Calculated properties

| formula | symmetry | experimental value | method | ε∞ (r2SCAN) |
|---|---|---|---|---|
| rock-salt CaO | Fm-3m | electronic permittivity = 3.28 (square of refractive index, labelled sodium D line) | DFT-r2SCAN | 3.52 |
| CoIrCl6 | C2/c | - | DFT-r2SCAN | 5.35 |
| pyrochlore La₂Hf₂O₇ | Fd-3m, No. 227 | - | DFT-r2SCAN | 4.31 |
| CdI2-type MgBr₂ | P-3m1, No. 164 | - | DFT-r2SCAN | 3.22 |
| NaTlBeF₄ | I-4, No. 82 | - | DFT-r2SCAN | 2.25 |
| BaBiO₂Cl | Cmcm, No. 63 | - | DFT-r2SCAN | 3.94 |
| PaON | P4/nmm | - | DFT-r2SCAN | 8.06 |
| delafossite YCuO₂ | R-3m, No. 166 | - | DFT-r2SCAN | 4.65 |
| K3NaCr2O8 | P-3m1 | - | DFT-r2SCAN | 2.71 |
| LiTiO(PO4) | Pnma | - | DFT-r2SCAN | 3.57 |
| KAs4O6Cl | P6/mmm | - | DFT-r2SCAN | 3.55 |
| RbPbBr₃ | Pnma, No. 62 | - | DFT-r2SCAN | 3.98 |
| K3Na(SO4)2 | P-3m1 | - | DFT-r2SCAN | 2.27 |
| MgNiF₆ | R-3, No. 148 | - | DFT-r2SCAN | 2.98 |
| Sr(HSeO3)2 | P-1 | - | DFT-r2SCAN | 2.95 |
| CdAlAsSe | R3m, No. 160 | - | DFT-r2SCAN | 7.42 |
| corundum-type Mg4Ta2O9 | P-3c1 | - | DFT-r2SCAN | 3.59 |
| GeI2 | R-3 | - | DFT-r2SCAN | 7.35 |
| CaI2 | P-3m1 | - | DFT-r2SCAN | 3.57 |
| Li₇Sr₂CuN₄ | Imm2, No. 44 | - | DFT-r2SCAN | 6.68 |
| brownmillerite Ba₂In₂O₅ | - | - | DFT-r2SCAN | 4.17 |
| PbTiF₆ | R-3m, No. 166 | - | DFT-r2SCAN | 3.08 |
| YAgSe₂ | Pnma, No. 62 | - | DFT-r2SCAN | 7.20 |
| As₂O₃ | I-43d, No. 220 | - | DFT-r2SCAN | 3.73 |
| Cs₂AgBiCl₆ double perovskite | Fm-3m, No. 225 | - | DFT-r2SCAN | 3.91 |
| MgPtF₆ | R-3, No. 148 | - | DFT-r2SCAN | 2.55 |
| farringtonite (Mg₃(PO₄)₂) | - | - | DFT-r2SCAN | 2.39 |
| monazite-type BiPO4 | P21/c | - | DFT-r2SCAN | 4.18 |
| KSrVO4 | Pnma | - | DFT-r2SCAN | 3.17 |
| CaZrTeO₆ | P312, No. 149 | - | DFT-r2SCAN | 3.56 |
| B4O5S | P1 | - | DFT-r2SCAN | 2.69 |
| BaZnBr₄ | I4₁/a, No. 88 | - | DFT-r2SCAN | 3.36 |